Calculated properties

crystal	space group	case	method	remark	result
rhombohedral MoGeO<sub>2</sub>	R-3m	-2% uniaxial deformation along [11-20]	SevenNet-0 (machine-learned potential)	without LO-TO splitting	highest Γ-point phonon frequency 591 cm^-1
TaNbMo3	I4mm	-	SevenNet-0 (machine-learned potential)	without LO-TO splitting	highest Γ-point phonon frequency 186 cm^-1
trigonal Ta<sub>4</sub>CN	P-3m1	-	DFT-r2SCAN	-	product of resistivity and electron mean free path along the c direction 9.485 10⁻¹⁶ Ω m²
orthorhombic magnesium titanium oxide (MgTi<sub>2</sub>O<sub>4</sub>)	Cmcm	-	MACE-MPA-0 (machine-learned potential)	-	frequency of the highest optical mode at Γ in the computed cell 568.0 cm^-1